Simulation summary

N12 predicts that Rh substituting for Ru in RuCuAl (F-43m) (1 in 8) (remark: doubtful: the moment doesn't fit the electron count, so bands are partly filled on this k-mesh) has a calculated electronic gap between occupied and empty levels of 0.000 eV.
DD-RSH-CAM gives a Nb_Ge center in chalcopyrite zinc germanium phosphide (1 in 8) a calculated electronic gap between occupied and empty levels of 0.895 eV, a net magnetic moment of the simulation cell (spin only) of 1 Bohr magnetons and a max. atomic spin moment ms of 0.602 Bohr magnetons.
r2SCAN predicts that a Ni_Al center in tetragonal AgZn2AlSe4 (I-42m) (1 in 5) has a calculated electronic gap between occupied and empty levels of 0.292 eV.
PBEsol predicts that monoclinic InGa5Sb6 (P2) has a calculated electronic gap between occupied and empty levels of 0.000 eV.
optB86b-vdW gives C substituting for Ge (site 3 of 7) in Ge7S3SeTe3 (P1) (1 in 14) a calculated electronic gap between occupied and empty levels of 0.000 eV.
PBEsol+D3(BJ) predicts that a neutral Ga vacancy (site 1 of 6) in Ga6P3AsSb2 (P3m1) (36-atom cell) has a calculated electronic gap between occupied and empty levels of 0.000 eV.
HISS gives a neutral S-on-Br antisite in a sheet of ZrS2Br2 (30-atom cell) a calculated electronic gap between occupied and empty levels of 1.447 eV, a net magnetic moment of the simulation cell (spin only) of 1 Bohr magnetons and a max. atomic spin moment ms of 0.200 Bohr magnetons.
HSE06 predicts that Se substituting for W in 2H-WTe2 (P63/mmc) (5.56% Se) has a calculated electronic gap between occupied and empty levels of 0.000 eV.
mBEEF predicts that a neutral Sr vacancy in Sr2CoNbO6 (Fm-3m) (40-atom cell) has a calculated electronic gap between occupied and empty levels of 0.000 eV.
LDA predicts that a V_Hg^0 center (site 2 of 3) in monoclinic Hg3Zn3SeTe5 (Pm) (24-atom cell) has a calculated electronic gap between occupied and empty levels of 0.000 eV.
HSE06 gives a P_O center (next to 1 Mg and 2 Mo) in wolframite-type magnesium molybdate (12.5% P) a calculated electronic gap between occupied and empty levels of 1.147 eV, a net magnetic moment of the simulation cell (spin only) of 1 Bohr magnetons and a max. atomic spin moment ms of 0.811 Bohr magnetons.
HSE06 predicts that a H_i^0 center in monoclinic SnGe3Te4 (Pm) (32-atom cell) has a calculated electronic gap between occupied and empty levels of 0.000 eV.
AM05 predicts that a neutral La-on-Ag antisite (6-fold site) in LaAg3Sb2 (P-3m1) (36-atom cell) has a calculated electronic gap between occupied and empty levels of 0.000 eV.
r2SCAN gives tetragonal Cu2HgSnS4 (I-42m) a calculated electronic gap between occupied and empty levels of 0.018 eV.
LDA gives an As_S center in tetragonal Pb4SSe2Te (P4/mmm) (1 in 4) a calculated electronic gap between occupied and empty levels of 0.000 eV.
r2SCAN+D3(BJ)-ATM gives a Se_Te center (next to 2 Na and 3 Zr) in orthorhombic NaCuZrTe3 (Pnma) (1 in 24) a calculated electronic gap between occupied and empty levels of 0.161 eV.
LDA gives orthorhombic Cu2HgSiSe4 (Pmn21) a calculated electronic gap between occupied and empty levels of 0.046 eV.
PBEsol predicts that Ge substituting for As in CsKAs2P (Fmmm) (1 in 12) (remark: doubtful: the moment doesn't fit the electron count, so bands are partly filled on this k-mesh) has a calculated electronic gap between occupied and empty levels of 0.000 eV.
vdW-DF3-opt2 gives a Zn_In center (site 3 of 3) in monoclinic In3GaSe4 (Cm) (1 in 12) a calculated electronic gap between occupied and empty levels of 0.000 eV.
PBEsol gives orthorhombic tantalum tetratelluride (Cccm) a calculated electronic gap between occupied and empty levels of 0.000 eV.
PBEsol gives an I_Br center in tetragonal Cs2CuBrCl6 (I4/mmm) (1 in 4) (remark: doubtful) a calculated electronic gap between occupied and empty levels of 0.154 eV.
r2SCAN+rVV10 gives an Au_Sn center in rhombohedral calcium stannate (R-3) (12.5% Au) a calculated electronic gap between occupied and empty levels of 1.031 eV.
PBEsol+D3 predicts that rhombohedral In4Ga3N7 (R3m) has a calculated electronic gap between occupied and empty levels of 0.063 eV.
PBEsol predicts that orthorhombic Hg3SSeTe (Imm2) has a calculated electronic gap between occupied and empty levels of 0.000 eV.
GFN1-xTB (tight binding) predicts that a Si_Ge^0 center (site 5 of 12) in monoclinic Ge3Si (Cm) (64-atom cell) has a calculated electronic gap between occupied and empty levels of 0.198 eV.
HSE06 gives a neutral H interstitial in CdSn5Te6 (C2/m) (36-atom cell) a calculated electronic gap between occupied and empty levels of 0.000 eV.
PBEsol gives a Ca_K center (site 1 of 2) in trigonal Cs3RbK2Sb2 (P3m1) (1 in 8) (remark: doubtful: the moment doesn't fit the electron count, so bands are partly filled on this k-mesh) a calculated electronic gap between occupied and empty levels of 0.000 eV.
rev-vdW-DF2 gives a F_O center in trigonal SrRu2O6 (P-31m) (1 in 18) a calculated electronic gap between occupied and empty levels of 0.000 eV.
AM05 gives SnGe5S3Te3 (P1) a calculated electronic gap between occupied and empty levels of 0.167 eV.
DD-PBE0 gives P substituting for O (5-fold site) in LaO2 (C2/m) (1 in 36) a calculated electronic gap between occupied and empty levels of 2.270 eV, a net magnetic moment of the simulation cell (spin only) of 1 Bohr magnetons and a max. atomic spin moment ms of 0.292 Bohr magnetons.
HSE06 gives an Al_Hg center (site 2 of 2) in monoclinic CdHg4Te5 (Cm) (1 in 12) a calculated electronic gap between occupied and empty levels of 0.000 eV.
N12 gives In substituting for Pd in pyrite-type PdN2 (Pa-3) (1 in 8) a calculated electronic gap between occupied and empty levels of 0.000 eV.